At the r²SCAN+rVV10 level, Li3Ba6I14 (space group P3) shows a states at the Fermi level per eV per atom of its element (Ba 5d) of 0.68 and a states at the Fermi level per eV per atom of its element (I 5p) of 0.016.
According to DFT-r2SCAN, HfTiNb3 (space group Cmcm) has a states at the Fermi level per eV per atom of its element (Hf 5d) of 1.20, a states at the Fermi level per eV per atom of its element (Ti 3d) of 1.37 and a states at the Fermi level per eV per atom of its element (Nb 4d) of 1.29.
According to DFT-r2SCAN, MgScSe2 (space group R-3m) has a states at the Fermi level per eV per atom of its element (Sc 3d) of 1.70 and a states at the Fermi level per eV per atom of its element (Se 4p) of 0.051.
According to DFT-r2SCAN, V2MnNiIr2Al2 (space group P-4m2) has a states at the Fermi level per eV per atom of its element (V 3d) of 0.97, a states at the Fermi level per eV per atom of its element (Mn 3d) of 0.95, a states at the Fermi level per eV per atom of its element (Ni 3d) of 0.56, a states at the Fermi level per eV per atom of its element (Ir 5d) of 0.45 and a states at the Fermi level per eV per atom of its element (Al 3p) of 0.20.
At the DFT-r2SCAN level, BaPd2Ge2 (space group P4/nmm) shows a states at the Fermi level per eV per atom of its element (Ba 5d) of 0.49, a states at the Fermi level per eV per atom of its element (Pd 4d) of 0.29, a states at the Fermi level per eV per atom of its element (Ge 4s) of 0.043 and a states at the Fermi level per eV per atom of its element (Ge 4p) of 0.63.
At the DFT-r2SCAN level, Ta2RuB2 (space group P4/mnc) shows a states at the Fermi level per eV per atom of its element (Ta 5d) of 0.60, a states at the Fermi level per eV per atom of its element (Ru 4d) of 0.71 and a states at the Fermi level per eV per atom of its element (B 2p) of 0.091.
At the DFT-r2SCAN level, LaCe2PbSn6 (space group Cmmm) shows a states at the Fermi level per eV per atom of its element (Sn 5s) of 0.047 and a states at the Fermi level per eV per atom of its element (Sn 5p) of 0.34.
At the DFT-r2SCAN level, Cr2SbS2 (space group P2_1/m) shows a states at the Fermi level per eV per atom of its element (Cr 3d) of 0.34, a states at the Fermi level per eV per atom of its element (Sb 5s) of 0.008, a states at the Fermi level per eV per atom of its element (Sb 5p) of 0.36 and a states at the Fermi level per eV per atom of its element (S 3p) of 0.14.